Calculations on Li4PCl [R-3m, rhombohedral] (+1% biaxial strain in the (0001) plane) with LDA yield an effective mass of electrons of 0.31 m_e.
Calculations on zinc-blende GaP [F-43m] with r2SCAN yield an effective mass of electrons of 0.32 m_e. When it is measured, the electron mass is 0.25 m_e (n-type, cyclotron mass, B along [100], pulsed-field cyclotron resonance).